DFT results

Task: estimate the r2SCAN meta-GGA result for a neutral Ge vacancy defect in orthorhombic Y$_2$Ge$_5$ (Pmmn, no. 59) (site 2b at 0.25 0.75 0.0, Ge-rich).
Answer: unrelaxed formation energy 1.27 eV

Q: What does r2SCAN meta-GGA give for a neutral Tb vacancy defect in hexagonal TbRhSn (P$\bar{6}$2m, no. 189) (Tb-rich)?
A: The unrelaxed formation energy is 4.24 eV and the change of net moment without 4f moments is 0.0 μB.

Task: estimate the r2SCAN meta-GGA result for a neutral As vacancy in Ba3Sc2Cr2As2O5 (I4/mmm) (As-rich).
Answer: unrelaxed formation energy 3.10 eV and change of net moment 0.0 μB

Task: estimate the r2SCAN meta-GGA result for a neutral C vacancy defect in orthorhombic Ti$_4$SiC$_2$ (Cmcm, no. 63) (C-rich).
Answer: unrelaxed formation energy 2.85 eV and change of net moment 0.0 μB

Q: What does r2SCAN meta-GGA give for a neutral B vacancy defect in rhombohedral B$_{13}$C$_2$ (R$\bar{3}$m, no. 166) (site 3a at 0 0 0, B-rich)?
A: The unrelaxed formation energy is 1.47 eV.

Task: estimate the r2SCAN meta-GGA result for a neutral Ca vacancy defect in tetragonal CaCuF$_4$ (I4/mcm, no. 140) (Ca-rich).
Answer: unrelaxed formation energy 13.69 eV and change of net moment 0.0 μB

Task: estimate the r2SCAN meta-GGA result for a neutral As vacancy defect in NaCl-type SnAs (As-rich).
Answer: unrelaxed formation energy 1.11 eV

Q: What does r2SCAN meta-GGA give for a neutral Si vacancy in V3SiC (Cmcm) (Si-rich)?
A: The unrelaxed formation energy is 3.23 eV and the change of net moment is 0.0 μB.